Simulation summary

orthorhombic ZnY₂BaO₅ (Pnma) by r2SCAN => rms displacement along one axis at 0 K (Ba) 0.037 Å, rms displacement along one axis at 0 K (Y) 0.034 Å, rms displacement along one axis at 0 K (Zn) 0.040 Å, rms displacement along one axis at 0 K (O) 0.058 Å
wurtzite-kesterite ZnCu₂SiS₄ by r2SCAN => rms displacement along one axis at 0 K (Cu) 0.052 Å, rms displacement along one axis at 0 K (Zn) 0.047 Å, rms displacement along one axis at 0 K (Si) 0.047 Å, rms displacement along one axis at 0 K (S) 0.049 Å
tetragonal InAgSe₂ by r2SCAN+rVV10 => rms displacement along one axis at 0 K (Ag) 0.059 Å, rms displacement along one axis at 0 K (In) 0.044 Å, rms displacement along one axis at 0 K (Se) 0.048 Å
cubic Bi₄Cu₃La₃ (I-43d) by r2SCAN+rVV10 => rms displacement along one axis at 0 K (La) 0.036 Å, rms displacement along one axis at 0 K (Cu) 0.048 Å, rms displacement along one axis at 0 K (Bi) 0.032 Å
Rb2NaCo(CN)6 (P21/c) by r2SCAN => rms displacement along one axis at 0 K (Rb) 0.061 Å, rms displacement along one axis at 0 K (Na) 0.070 Å, rms displacement along one axis at 0 K (Co) 0.046 Å, rms displacement along one axis at 0 K (C) 0.069 Å, rms displacement along one axis at 0 K (N) 0.085 Å
Ti3Si (P42/n) by r2SCAN => rms displacement along one axis at 0 K (Ti) 0.044 Å, rms displacement along one axis at 0 K (Si) 0.046 Å
cubic SnMg₂ by r2SCAN => rms displacement along one axis at 0 K (Mg) 0.063 Å, rms displacement along one axis at 0 K (Sn) 0.040 Å
cubic AuMgCa₄ (F-43m) by r2SCAN => rms displacement along one axis at 0 K (Ca) 0.062 Å, rms displacement along one axis at 0 K (Mg) 0.071 Å, rms displacement along one axis at 0 K (Au) 0.046 Å
orthorhombic GaLuO₃ by r2SCAN => rms displacement along one axis at 0 K (Lu) 0.030 Å, rms displacement along one axis at 0 K (Ga) 0.035 Å, rms displacement along one axis at 0 K (O) 0.053 Å
orthorhombic FeTlBr₃ (Pnma) by r2SCAN+U+rVV10 => rms displacement along one axis at 0 K (Tl) 0.047 Å, rms displacement along one axis at 0 K (Fe) 0.052 Å, rms displacement along one axis at 0 K (Br) 0.049 Å
SrMo2O4(AsO4)2 (P21/c) by r2SCAN => rms displacement along one axis at 0 K (Sr) 0.050 Å, rms displacement along one axis at 0 K (Mo) 0.035 Å, rms displacement along one axis at 0 K (As) 0.035 Å, rms displacement along one axis at 0 K (O) 0.061 Å
tetragonal AlAgGeO₄ (I-4) by r2SCAN => rms displacement along one axis at 0 K (Ag) 0.049 Å, rms displacement along one axis at 0 K (Al) 0.045 Å, rms displacement along one axis at 0 K (Ge) 0.038 Å, rms displacement along one axis at 0 K (O) 0.060 Å
monoclinic BaTi₃B₄O₁₂ (C2) by r2SCAN+U => rms displacement along one axis at 0 K (Ba) 0.037 Å, rms displacement along one axis at 0 K (Ti) 0.040 Å, rms displacement along one axis at 0 K (B) 0.052 Å, rms displacement along one axis at 0 K (O) 0.058 Å
orthorhombic Co₃B₂O₆ (P2₁2₁2) by r2SCAN+U => rms displacement along one axis at 0 K (Co) 0.041 Å, rms displacement along one axis at 0 K (B) 0.052 Å, rms displacement along one axis at 0 K (O) 0.054 Å
monoclinic Ag₃YP₂S₈ (C2/c) by r2SCAN => rms displacement along one axis at 0 K (Ag) 0.053 Å, rms displacement along one axis at 0 K (Y) 0.043 Å, rms displacement along one axis at 0 K (P) 0.048 Å, rms displacement along one axis at 0 K (S) 0.057 Å
rock-salt NaF (Fm-3m) by r2SCAN => rms displacement along one axis at 0 K (Na) 0.061 Å, rms displacement along one axis at 0 K (F) 0.064 Å